First-principles data

We ran CAM-B3LYP on a neutral Mg-on-Li antisite defect (Mg(Li)) (site 1 of 2) in monoclinic Li₂MgRuO₄ (space group P2/m, monoclinic) (32 atoms/cell) and found that its calculated energy of the lowest unoccupied state relative to the highest occupied state is 4.117 eV, its total spin moment per cell is 7 μB and its largest local magnetic moment (spin contribution) is 1.337 μB.

When the (001) tetragonal FeZn₂ surface (space group I4₁/amd, tetragonal) (21.8-Å-thick slab) is calculated with DFT (PBEsol), the E_vac − E_F is 4.55 eV.

We ran DFT (r2SCAN) on a neutral S-site vacancy (V(S)) (5-fold site) in rhombohedral LiSbS₂ (space group R3̄, rhombohedral) (48-atom cell, chemical potentials of the pure elements) and found that its defect formation enthalpy ΔH_f is 1.78 eV.

We ran vdW-DF on a substitutional Cl impurity at the Te site (Cl(Te)) (site 1 of 2) in rhombohedral Sc₈Bi₃AsTe₄ (space group R3̄m, rhombohedral) (1 of 8 replaced) and found that its D(E) averaged from about 0.4 eV below to about 0.4 eV above E_F is 0.598 states/eV per atom.

We ran DFT (PBEsol) on a (112̄0)-oriented film of Rb₂K₂BeAs₂ (approximately 8 Å thick, indexed in the ordered unit cell, with Zn on the outermost Be sites) and found that its ionisation energy is 2.81 eV.

When rhombohedral LuIn₁₇As₁₈ (space group R3m, rhombohedral) is calculated with hybrid DFT (HSE06), the cell parameter a is 12.97 angstrom and the lattice constant c is 21.26 angstrom.

We ran PBEsol+DMFT on tetragonal RuRhGa₂ (space group P4/mmm, tetragonal) and found that its maximum long-time d-shell magnetic moment in the paramagnetic phase is 0.068 μB and its largest instantaneous d-shell magnetic moment is 1.439 μB.

When K2NbRuO6 (space group Fm-3m) is calculated with DFT (r2SCAN), the cell parameter a is 7.861 angstrom.